Q: What does TM give for C4 O1 Zr8 [P-4m2, tetragonal] (remark: doubtful: it includes the strain energy of another functional's geometry)?
A: The formation energy is -1.06 eV per atom.

Task: estimate the HSE result for C4 Mg1 N8 Zn3 [R-3m, rhombohedral].
Answer: formation energy -0.18 eV per atom

Q: What does r²SCAN give for Nb1 O8 Sc2 V1 [I-4m2, tetragonal]?
A: The formation energy is -3.20 eV per atom.

Task: estimate the r²SCAN result for Sn2 Ti3 Zr3 [P-6m2, hexagonal].
Answer: formation energy -0.31 eV per atom